Computed values

amorphous InGaZnO_x (In/Ga/Zn molar ratio 4/2/3), In atom (bonded to 5 O and 1 H; to 5 O without the defect; 2.26 Å from the defect) at an O vacancy holding two H (charge 0; as two H on metals; the missing O was bonded to 4 In; nearest metals In at 2.1 Å, In at 2.2 Å, In at 2.6 Å, In at 2.6 Å and In at 3.3 Å); HSE06 on r²SCAN geometries (remark: such values missed their lab check, which had only other elements; a learned potential made the glass); indium-115 quadrupolar coupling C_Q -385 MHz
amorphous In-Zn-O with In:Zn = 1:1, In atom (bonded to 5 O; to 6 O without the defect; 2.24 Å from the defect) at an O vacancy (charge 0; the missing O was bonded to 4 In; nearest metals In at 1.9 Å, In at 2.1 Å, In at 2.2 Å, In at 2.4 Å and Zn at 3.5 Å); HSE06 on r²SCAN geometries (remark: such values missed their lab check, which had only other elements; a learned potential made the glass; it may ionize in a larger cell); indium-115 quadrupolar coupling C_Q -208 MHz
amorphous InGaZnO4 of low density (5.24 g/cm³), In atom (bonded to 5 O; to 4 O without the defect; 3.43 Å from the defect) at an O vacancy (charge +2; the missing O was bonded to 3 In and 1 Zn; nearest metals In at 2.4 Å, In at 2.6 Å, Zn at 2.8 Å, In at 3.2 Å and Zn at 3.3 Å); HSE06 on r²SCAN geometries (remark: such values missed their lab check, which had only other elements; a learned potential made the glass; includes a lasting rearrangement of the glass; the sign means little, as η is near 1); indium-115 quadrupolar coupling C_Q 241 MHz
amorphous In-Ga-Zn oxide (In:Ga:Zn = 5:1:6), In atom (bonded to 6 O; to 5 O without the defect; 3.96 Å from the defect) at an O vacancy holding one H (charge +1; as H on metal; the missing O was bonded to 1 In and 3 Zn; nearest metals Zn at 1.8 Å, In at 2.1 Å, Zn at 2.4 Å, Zn at 2.4 Å and In at 3.6 Å); HSE06 on r²SCAN geometries (remark: such values missed their lab check, which had only other elements; a learned potential made the glass); indium-115 quadrupolar coupling C_Q -192 MHz
amorphous InGaZnO_x (In/Ga/Zn molar ratio 2/1/1), In atom (bonded to 5 O; to 6 O without the defect; 3.83 Å from the defect) at interstitial H (charge -1; as H on metal; nearest metals In at 1.7 Å, Zn at 2.3 Å, Ga at 3.0 Å, In at 3.4 Å and In at 3.4 Å); r2SCAN (remark: such values missed their lab check, which had only other elements; a learned potential made the glass; usually not the lowest form at this charge); indium-115 quadrupolar coupling C_Q 139 MHz; quadrupolar asymmetry parameter ηQ 0.83
amorphous InGaZnO_x (In/Ga/Zn molar ratio 1/4/1), In atom (neighbours O at 2.03, 2.09, 2.13, 2.19 and 2.30 Å; nearest metal Ga at 2.83 Å; 2.17 Å from the defect) at an O vacancy (charge +2; the missing O was bonded to 1 In and 2 Ga; nearest metals In at 2.2 Å, Ga at 2.7 Å, Ga at 2.8 Å, In at 3.3 Å and Ga at 3.5 Å); r2SCAN (remark: such values missed their lab check, which had only other elements; a learned potential made the glass); indium-115 quadrupolar coupling C_Q -307 MHz; quadrupolar asymmetry parameter ηQ 0.60
amorphous In-Ga-O with In:Ga = 1:1, In atom (bonded to 5 O; 2.62 Å from the defect) at an O vacancy holding two H (charge 0; as two H on metals; the missing O was bonded to 1 In and 2 Ga; nearest metals Ga at 1.9 Å, Ga at 2.0 Å, In at 2.2 Å, In at 3.5 Å and Ga at 3.7 Å); HSE06 on r²SCAN geometries (remark: such values missed their lab check, which had only other elements; a learned potential made the glass); indium-115 quadrupolar coupling C_Q -291 MHz
amorphous InGaZnO_x (In/Ga/Zn molar ratio 3/1/2), In atom (bonded to 6 O; to 5 O without the defect; 3.40 Å from the defect) at an O vacancy (charge +2; the missing O was bonded to 2 In and 1 Zn; nearest metals Zn at 2.0 Å, In at 2.3 Å, In at 2.6 Å, Ga at 3.2 Å and Zn at 3.3 Å); r2SCAN (remark: such values missed their lab check, which had only other elements; a learned potential made the glass); indium-115 quadrupolar coupling C_Q 91 MHz; quadrupolar asymmetry parameter ηQ 0.38
amorphous In-Ga-Zn oxide (In:Ga:Zn = 4:1:1), In atom (with a share of the trapped electrons; neighbours O at 2.12, 2.14, 2.23 and 2.33 Å; nearest metal Zn at 2.57 Å; 2.33 Å from the defect) at interstitial H (charge -1; as a hydroxyl; nearest metals In at 2.3 Å, Zn at 2.4 Å, In at 2.6 Å, In at 2.7 Å and In at 3.4 Å); r2SCAN (remark: such values missed their lab check, which had only other elements; a learned potential made the glass; it may ionize in a larger cell; metals trap two of the electrons, and in HSE06 such forms are almost never as stable as charge +1; includes a lasting rearrangement of the glass); indium-115 quadrupolar coupling C_Q -211 MHz; quadrupolar asymmetry parameter ηQ 0.74
amorphous InGaZnO_x (In/Ga/Zn molar ratio 5/1/3), In atom (bonded to 5 O; 2.82 Å from the defect) at an O vacancy (charge +2; the missing O was bonded to 3 In and 1 Zn; nearest metals In at 2.3 Å, In at 2.7 Å, Zn at 2.7 Å, In at 2.8 Å and In at 3.4 Å); LAK on r²SCAN geometries (remark: such values missed their lab check, which had only other elements; a learned potential made the glass; includes a lasting rearrangement of the glass); indium-115 quadrupolar coupling C_Q -323 MHz
amorphous In2O3, In atom (bonded to 6 O; 3.75 Å from the defect) at an O vacancy (charge 0; the missing O was bonded to 3 In; nearest metals In at 1.5 Å, In at 2.0 Å, In at 2.3 Å, In at 3.4 Å and In at 3.6 Å); LAK on r²SCAN geometries (remark: such values missed their lab check, which had only other elements; a learned potential made the glass; it may ionize in a larger cell); indium-115 quadrupolar coupling C_Q 319 MHz
amorphous InGaZnO_x (In/Ga/Zn molar ratio 3/1/1), In atom (neighbours O at 2.09, 2.14, 2.20 and 2.24 Å; H at 1.82 Å; nearest metal Ga at 3.17 Å; 1.82 Å from the defect) at an O vacancy holding two H (charge +2; as one H on metal and a hydroxyl; the missing O was bonded to 3 In; nearest metals In at 1.8 Å, In at 2.5 Å, In at 2.7 Å, Zn at 3.3 Å and In at 3.5 Å); HSE06 on r²SCAN geometries (remark: such values missed their lab check, which had only other elements; a learned potential made the glass; the sign means little, as η is near 1); indium-115 quadrupolar coupling C_Q -140 MHz; quadrupolar asymmetry parameter ηQ 0.98
amorphous InGaZnO_x (In/Ga/Zn molar ratio 2/2/1), In atom (bonded to 5 O; to 6 O without the defect; 3.06 Å from the defect) at interstitial H (charge +1; as a hydroxyl; nearest metals Ga at 2.4 Å, Ga at 2.4 Å, In at 2.9 Å, In at 3.1 Å and Ga at 3.1 Å); LAK on r²SCAN geometries (remark: such values missed their lab check, which had only other elements; a learned potential made the glass); indium-115 quadrupolar coupling C_Q 162 MHz
amorphous InGaZnO_x (In/Ga/Zn molar ratio 1/3/2), In atom (bonded to 6 O at 2.08 to 2.28 Å), undefected host, quenched structure no. 3; HSE06 on r²SCAN geometries (remark: such values missed their lab check, which had only other elements; a learned potential made the glass; the sign means little, as η is near 1); indium-115 quadrupolar coupling C_Q -179 MHz
amorphous In-Zn-O with In:Zn = 1:2, In atom (bonded to 5 O; 3.09 Å from the defect) at interstitial H (charge +1; as a hydroxyl; nearest metals Zn at 2.4 Å, Zn at 2.6 Å, Zn at 2.6 Å, Zn at 2.6 Å and Zn at 2.7 Å); LAK on r²SCAN geometries (remark: such values missed their lab check, which had only other elements; a learned potential made the glass; the structure isn't a minimum in HSE06); indium-115 quadrupolar coupling C_Q 163 MHz
amorphous InGaZnO_x (In/Ga/Zn molar ratio 3/2/1), In atom (bonded to 5 O at 2.02 to 2.54 Å), undefected host, quenched structure no. 2; r2SCAN (remark: such values missed their lab check, which had only other elements; a learned potential made the glass); indium-115 quadrupolar coupling C_Q 238 MHz; quadrupolar asymmetry parameter ηQ 0.89
amorphous In-Ga oxide (In:Ga = 3:1), In atom (bonded to 6 O at 2.08 to 2.33 Å), defect-free, quenched sample 2; LAK on r²SCAN geometries (remark: such values missed their lab check, which had only other elements; a learned potential made the glass); indium-115 quadrupolar coupling C_Q 301 MHz
amorphous In-Zn-O with In:Zn = 2:1, In atom (bonded to 5 O at 2.05 to 2.13 Å), undefected host, quenched structure no. 1; LAK on r²SCAN geometries (remark: such values missed their lab check, which had only other elements; a learned potential made the glass); indium-115 quadrupolar coupling C_Q 295 MHz
amorphous In-Ga-O with In:Ga = 2:1, In atom (bonded to 6 O; 2.63 Å from the defect) at interstitial H (charge +1; as a hydroxyl; nearest metals In at 2.5 Å, In at 2.6 Å, Ga at 2.6 Å, In at 2.6 Å and In at 2.7 Å); HSE06 on r²SCAN geometries (remark: such values missed their lab check, which had only other elements; a learned potential made the glass); indium-115 quadrupolar coupling C_Q -140 MHz
amorphous In-Zn-O with In:Zn = 5:1, In atom (bonded to 6 O; 3.26 Å from the defect) at interstitial H (charge +1; as a hydroxyl; nearest metals In at 2.4 Å, Zn at 2.5 Å, In at 2.6 Å, Zn at 2.9 Å and In at 3.2 Å); LAK on r²SCAN geometries (remark: such values missed their lab check, which had only other elements; a learned potential made the glass); indium-115 quadrupolar coupling C_Q -180 MHz